First-principles data

crystal; symmetry; case; functional; remark; limiting barrier from rutile TiO2 by HSE06 [eV]; barrier for holes from rutile TiO2 by HSE06 [eV]; barrier for electrons from rutile TiO2 by HSE06 at the most stable face [eV]
(111̄) Mg₂Cd₂Te₃Se surface; C2; -; band alignment (HSE06, as a correction to r2SCAN+rVV10); -; -2.18; -2.18; 1.12
(001) germanium disulfide surface; P4₂/nmc; -; band alignment (HSE06, as a correction to r2SCAN+rVV10); -; -1.95; -1.95; 0.91
KNd2NbO6; C2/m; (001) surface; band alignment (HSE06, as a correction to r2SCAN+rVV10); 4f levels left out; -3.18; -3.18; 4.94